Simulation summary

Q: What does r²SCAN+rVV10 give for a (110) slab of cubic CuMgNiSc [F-43m] (8.8 Å thick layer)?
A: The surface energy is 1.5 J/m2.

Task: estimate the PET-OMAD-S (machine-learned potential) result for a (110) slab of cubic AgAuCaIn [F-43m] (9.8 Å thick layer).
Answer: surface energy 0.6 J/m2